- porous organosilica glass (SiCOH) with Me/Si = 2/3 (simulation cell: Si27C18O45H54), reaction Si-CH3 + H2O → Si-OH + CH4 of one molecule with one Si-CH3 bond, scissile bond of 1.84 Å chosen to give a low-energy transition structure, attacked Si center bearing 3 O and 1 C, departing C bearing 3 H and 1 Si, angled 110°, 111° and 111° from that bond: transition-state theory on r2SCAN+rVV10 (remark: not checked against measurements; the glass is a bond-switching model; may be several orders of magnitude too high; includes a lasting rearrangement of the glass; no tunnelling or back reaction) log10(r/s⁻¹) for the per-bond rate r at 25 °C and an equilibrium gas pressure of 1 bar -20.6
- NH3 on the (110) surface of tungsten: rev-vdW-DF2 (remark: this method missed its lab check) adsorption energy ΔE_ads (exothermic negative) -1.21 eV
- electron-induced heterolytic cleavage HOI → OH⁻ + I⁺ in the gas phase: r2SCAN-D4//ωB97X-D3(BJ) (remark: not checked against measurements) 0 K thermochemical limit for the reaction 10.71 eV
- gas-phase reaction CH3CH2OH + Si(CH3)(OSiH3)3 → CH4 + Si(OSiH3)3(OCH2CH3), second reactant: a molecular model of a methyl; surface modeled: a low-k organosilicate: ωB97M-V//ωB97X-D3(BJ) (remark: not checked against measurements) H(products) − H(reactants) at 298 K -112.4 kJ/mol, Gibbs free energy of the products relative to the reactants at 100 °C and 1 bar -102.1 kJ/mol, Gibbs free energy of the products relative to the reactants at 200 °C and 1 bar -98.1 kJ/mol, Gibbs free energy of the products relative to the reactants at 300 °C and 1 bar -93.9 kJ/mol, Gibbs free energy of the products relative to the reactants at 400 °C and 1 bar -89.4 kJ/mol
- the Σ33 (225)[1-10] symmetric tilt grain boundary in fcc Ag: GGA-PBEsol (remark: not checked against measurements; a lower structure may exist; the work of separation may be too high; may not be converged; may depend on the cell's size) work of separation into two free surfaces 1.94 J/m^2
- TiN (space group Fm-3m), close-packed B-type step (triangular microfacet) on the N-terminated (111) surface, stepped (553) surface, 11.2 Å terraces separated by unreconstructed monolayer-high steps, edge termination favored by PBEsol at the middle of the chemical potential range, least coordinated site N with 3 neighbors, 0.67 N atoms per period short of the bulk-plus-terrace count, evaluated for the Ti atom having 4 neighbors in a 2.53 Å radius: GGA-PBEsol outward relaxation perpendicular to the vicinal surface relative to the bulk-terminated position -0.26 Å, average bond length change relative to bulk -6.8 %, centre of gravity of the occupied d states referenced to the Fermi energy -3.43 eV
- surface reaction SiHCl_ads → SiCl_ads + H_ads on NiSi(010) terminated by both Ni and Si atoms (axis convention b < a < c): rev-vdW-DF2 (remark: the saddle has no imaginary mode on a rigid slab) Si–H distance in the transition state, breaking bond 2.17 Å, net Bader charge on the adsorbate in the activated complex -0.38 e, ΔZPE‡ (forward) -0.05 eV
- polar Pca2_1 Hf0.5Zr0.5O2(001) slab between the (110) faces of two nickel electrodes shorted together, single-domain ordered-alloy slab with 8 cation planes, face-centered cubic nickel strained to match it, abrupt contacts, P = 0 for cubic fluorite, planes indexed in the direction of P: r2SCAN+rVV10 (remark: not checked against measurements) avg. cation Bader charge, cation plane no. 1 2.57 e, avg. cation Bader charge, cation plane no. 2 2.67 e, avg. cation Bader charge, cation plane no. 3 2.67 e, avg. cation Bader charge, cation plane no. 4 2.67 e, avg. cation Bader charge, cation plane no. 5 2.67 e, avg. cation Bader charge, cation plane no. 6 2.67 e